Computed values

| Formula | Space group | Case | Method | Result |
|---|---|---|---|---|
| VS2 | P63/mmc | - | PBEsol+DMFT | maximum long-time d-shell magnetic moment in the paramagnetic phase 0.467 Bohr magnetons; max. instantaneous d moment 1.854 Bohr magnetons; QP mass enhancement 1.448 |
| intermetallic SrZrPd$_{2}$ | P4/mmm, tetragonal | - | PBEsol+DMFT | maximum long-time d-shell magnetic moment in the paramagnetic phase 0.004 Bohr magnetons; max. instantaneous d moment 0.697 Bohr magnetons; QP mass enhancement 1.005 |
| calcium cobalt silicide CaCo$_{2}$Si$_{2}$ | I4/mmm, tetragonal | +1.2% biaxial strain parallel to (001) | PBEsol+DMFT | maximum long-time d-shell magnetic moment in the paramagnetic phase 0.089 Bohr magnetons; max. instantaneous d moment 1.356 Bohr magnetons; QP mass enhancement 1.236 |
| copper zinc oxide Cu$_{2}$Zn$_{3}$O$_{5}$ | R3m, rhombohedral | - | PBEsol+DMFT | maximum long-time d-shell magnetic moment in the paramagnetic phase 0.945 Bohr magnetons; max. instantaneous d moment 0.976 Bohr magnetons |
| C2 Ge2 Mn3 V1 | P3m1, trigonal | - | PBEsol+DMFT | maximum long-time d-shell magnetic moment in the paramagnetic phase 1.702 Bohr magnetons; max. instantaneous d moment 2.439 Bohr magnetons |
| Ir3RhP4S4 | R3 | - | PBEsol+DMFT | maximum long-time d-shell magnetic moment in the paramagnetic phase 0.034 Bohr magnetons; max. instantaneous d moment 1.166 Bohr magnetons |
| zirconium vanadium nitride ZrV$_{5}$N$_{6}$ | P-3m1, trigonal | in the unit cell of ZrTi$_{5}$N$_{6}$ | PBEsol+DMFT | maximum long-time d-shell magnetic moment in the paramagnetic phase 0.685 Bohr magnetons; max. instantaneous d moment 1.871 Bohr magnetons; QP mass enhancement 1.841 |
| tantalum niobium vanadium nitride Ta$_{4}$NbVN$_{6}$ | P-6, hexagonal | - | PBEsol+DMFT | maximum long-time d-shell magnetic moment in the paramagnetic phase 0.118 Bohr magnetons; max. instantaneous d moment 1.691 Bohr magnetons; QP mass enhancement 1.150 |
| strontium niobium oxide Sr$_{2}$NbO$_{4}$ | I4/mmm, tetragonal | - | PBEsol+DMFT | maximum long-time d-shell magnetic moment in the paramagnetic phase 0.366 Bohr magnetons; max. instantaneous d moment 1.492 Bohr magnetons; QP mass enhancement 1.402 |
| intermetallic Rh$_{2}$Ni$_{3}$ | Immm, orthorhombic | -0.5% biaxial strain parallel to (100) | PBEsol+DMFT | maximum long-time d-shell magnetic moment in the paramagnetic phase 0.253 Bohr magnetons; max. instantaneous d moment 1.264 Bohr magnetons; QP mass enhancement 1.655 |
| Ag2CoAl3 | P4/mmm | on the lattice of Ir2CoAl3 | PBEsol+DMFT | maximum long-time d-shell magnetic moment in the paramagnetic phase 0.264 Bohr magnetons; max. instantaneous d moment 1.298 Bohr magnetons; QP mass enhancement 1.362 |
| intermetallic V$_{3}$Cu | Cmmm, orthorhombic | under 5 GPa pressure | PBEsol+DMFT | maximum long-time d-shell magnetic moment in the paramagnetic phase 0.213 Bohr magnetons; max. instantaneous d moment 1.903 Bohr magnetons; QP mass enhancement 1.250 |